DFT results

Calculations on pyrite-type CdS2 with r²SCAN yield a C11 of 99.0 GPa, a C12 of 50.9 GPa and a C44 of 28.1 GPa. Calculations on CsFeF3 [C2/c] with r2SCAN+U yield a C44 of 16.5 GPa, a C55 of 26.9 GPa, a C66 of 24.0 GPa, a C15 of -1.9 GPa, a C25 of -2.3 GPa and a C35 of -3.4 GPa.